HSE12 gives rhombohedral In₆GaSbAs₆ in R3m, rhombohedral a theoretical energy band gap of 0.48 eV.

DD-r²SCANH predicts that Mg2AlGaAs2O2 in Pc has a theoretical energy band gap of 2.37 eV.

DFT-HSE06 gives orthorhombic RhGeO₄ in Cmmm, orthorhombic a theoretical energy band gap of 0.00 eV.

HISS+SOC gives tetragonal MoAl₄ in I4/m, tetragonal a theoretical energy band gap of 0.00 eV.